First-principles data

Within r²SCAN on r²SCAN+rVV10 geometries, a surface N atom (bonded to Si, and to Mo of the adsorbate; 0.6 Å below the adsorbate-free surface's top heavy atom) beside reacted MoF6 (split into F5Mo (on N) and F (on Si)) on amorphous Si3N4 with 4.3 NH2 and 4.3 NH per nm² (coverage 0.86 per nm²) (remark: one small patch, and a learned potential made the glass; the surface is metastable, as it has a lower form; other products may be lower; less sure, as electrons probably drifted into a level that the hole pulls down) is found to have a QTAIM charge of N in the presence of the core hole, including the hole's charge of -1.23 e.
Within r²SCAN-D4//ωB97X-D3(BJ), gaseous C2F6 (name: hexafluoroethane) (remark: this method's mean absolute error is over its lab check's limit) is found to have a vertical ionization energy of 13.37 eV.